Simulation summary

[r²SCAN+rVV10] Sc6MnAs2 [#189], neutral interstitial hydrogen (H_i), 27-atom cell: D(E) averaged from about 0.4 eV below to about 0.4 eV above EF = 0.798 states/eV per atom
[r2SCAN] MnHfAs2 [#164], phosphorus dopant on an arsenic site (PAs) (next to 6 Hf), 25% P: D(E) averaged from about 0.4 eV below to about 0.4 eV above EF = 0.307 states/eV per atom, spin polarisation near the Fermi level = 2.44 %, total spin magnetic moment of the cell = 8.173 Bohr magnetons, maximum spin magnetic moment on a single atom = 4.093 Bohr magnetons
[WC] ScZrTi2P2 [#107], arsenic dopant on a phosphorus site (AsP) (next to 4 Sc, 4 Ti and 1 Zr), 1 in 10: D(E) averaged from about 0.4 eV below to about 0.4 eV above EF = 0.748 states/eV per atom
[r²SCAN+SOC] NbRuPt2 [#123], copper dopant on a platinum site (CuPt), 6.25% Cu: D(E) averaged from about 0.4 eV below to about 0.4 eV above EF = 0.525 states/eV per atom
[TM] HfTa2Si2 [#127]: D(E) averaged from about 0.4 eV below to about 0.4 eV above EF = 0.285 states/eV per atom
[vdW-DF-cx] Rh3IrGe4 [#6], neutral antisite germanium on the iridium sublattice (GeIr), 32-atom cell: D(E) averaged from about 0.4 eV below to about 0.4 eV above EF = 0.331 states/eV per atom
[r²SCAN+rVV10] Co7Cu [#225], neutral vacancy on the copper sublattice (VCu), 32-atom cell: D(E) averaged from about 0.4 eV below to about 0.4 eV above EF = 0.874 states/eV per atom, spin polarisation near the Fermi level = -71.57 %, maximum spin magnetic moment on a single atom = 1.970 Bohr magnetons
[optPBE-vdW] Zr3ZnIn2 [#123]: D(E) averaged from about 0.4 eV below to about 0.4 eV above EF = 0.724 states/eV per atom
[PBEsol] famatinite-type Cu3SbSe4, gallium dopant on an antimony site (GaSb), 1 in 4: D(E) averaged from about 0.4 eV below to about 0.4 eV above EF = 0.415 states/eV per atom
[HSE06] SrPt2Cd4 [#136]: D(E) averaged from about 0.4 eV below to about 0.4 eV above EF = 0.313 states/eV per atom
[SCAN] IrCoNi2Al4 [#107], neutral antisite aluminum on the iridium sublattice (AlIr), 32-atom cell: D(E) averaged from about 0.4 eV below to about 0.4 eV above EF = 0.455 states/eV per atom
[r2SCAN] CaAlF6 [#225], neutral vacancy on the fluorine sublattice (VF), 32-atom cell: D(E) averaged from about 0.4 eV below to about 0.4 eV above EF = 0.935 states/eV per atom
[HISS] BaSr3Cu2 [#12], gold dopant on a copper site (AuCu) (site 2 of 2), 1 in 12: D(E) averaged from about 0.4 eV below to about 0.4 eV above EF = 0.711 states/eV per atom
[WC] MnFeSi4 [#123]: D(E) averaged from about 0.4 eV below to about 0.4 eV above EF = 0.541 states/eV per atom, spin polarisation near the Fermi level = -6.95 %, maximum spin magnetic moment on a single atom = 0.238 Bohr magnetons
[PBEsol] Sn3Ge2Si7 [Cm], C substituting for Ge (next to 4 Si), 1 in 6: D(E) averaged from about 0.4 eV below to about 0.4 eV above EF = 0.167 states/eV per atom
[r2SCAN] Ta5GaSi2 [Fmmm], Cd substituting for Ga, 1 in 4: D(E) averaged from about 0.4 eV below to about 0.4 eV above EF = 0.275 states/eV per atom